[detailed balance with unit sticking on r2SCAN+rVV10//rev-vdW-DF2] Al(CH3)3* on Al-terminated Ni2Al3(10-11) (remark: the same calculation in rev-vdW-DF2 missed its lab check on binding energies; some starts fell apart, so it may be short-lived): log10 of the rate constant for desorption in s⁻¹ at 200 °C = 4.2, log10 of the rate constant for desorption in s⁻¹ at 300 °C = 6.5, log10 of the rate constant for desorption in s⁻¹ at 400 °C = 8.1